DFT results

Calculations on a (110)-oriented surface of cubic PbAuHo [F$\bar{4}$3m, No. 216] (PbAuHo-terminated, with PbAuHo beneath) with DFT (r2SCAN) yield a mean tensile surface stress (τ$_{11}$ + τ$_{22}$)/2 of 1.4 N/m.
Calculations on a (100)-oriented surface of triclinic Al$_{11}$Cr$_4$ [P$\bar{1}$, No. 2] (terminated by a half layer of Al, with Al and 2 Al beneath) with DFT (r2SCAN) yield a mean tensile surface stress (τ$_{11}$ + τ$_{22}$)/2 of 0.6 N/m.
Calculations on a (021)-oriented surface of CrB-type AlZr [Cmcm, No. 63] (Al-terminated, with Zr beneath) with DFT (r2SCAN) yield a mean tensile surface stress (τ$_{11}$ + τ$_{22}$)/2 of 2.1 N/m.
Calculations on the (001) surface of HoNiGe2 [Cmcm] (ending in HoNiGe2 over HoNiGe2) with DFT (r2SCAN) yield a mean tensile surface stress (τ$_{11}$ + τ$_{22}$)/2 of 2.5 N/m.
With DFT (r2SCAN), we obtain for a (100)-oriented surface of orthorhombic SnPd [Pnma, No. 62] (Sn-terminated, with Pd beneath) a mean tensile surface stress (τ$_{11}$ + τ$_{22}$)/2 of 2.0 N/m.
With DFT (r2SCAN), we obtain for a (110)-oriented surface of tetragonal In$_3$ZnSr$_4$ [P4/mmm, No. 123] (In3ZnSr4-terminated, with In3ZnSr4 beneath) a mean tensile surface stress (τ$_{11}$ + τ$_{22}$)/2 of 0.3 N/m.
Calculations on the (111) surface of Co2FeGa [Fm-3m] (ending in half a plane of Ga over Co) with DFT (r2SCAN) yield a mean tensile surface stress (τ$_{11}$ + τ$_{22}$)/2 of 2.0 N/m.
With DFT (r2SCAN), we obtain for a (100)-oriented surface of monoclinic CdCu$_2$SiTe$_2$S$_2$ [C2, No. 5] (terminated by a half layer of Cu, with Te beneath) a mean tensile surface stress (τ$_{11}$ + τ$_{22}$)/2 of 0.1 N/m.
With DFT (r2SCAN), we obtain for a (010)-oriented surface of monoclinic Mo$_2$LaSbO$_9$ [C2/c, No. 15] (terminated by 2 Sb, with 2 O, 2 O and 6 O beneath) a mean tensile surface stress (τ$_{11}$ + τ$_{22}$)/2 of -0.1 N/m.
Calculations on the (110) surface of CoAsS [Pmn21] (ending in AsS over 2 Co) with DFT (r2SCAN) yield a mean tensile surface stress (τ$_{11}$ + τ$_{22}$)/2 of 0.1 N/m.
With DFT (r2SCAN), we obtain for a (010)-oriented surface of monoclinic Co$_2$NbB [P2$_1$/c, No. 14] (terminated by 2 Co, with NbB beneath) a mean tensile surface stress (τ$_{11}$ + τ$_{22}$)/2 of 3.6 N/m.
Calculations on a (10$\bar{1}$0)-oriented surface of hexagonal Zn$_4$AuZr [P6/mmm, No. 191] (terminated by 2 Zn, with ZrAu beneath) with DFT (r2SCAN) yield a mean tensile surface stress (τ$_{11}$ + τ$_{22}$)/2 of 3.1 N/m.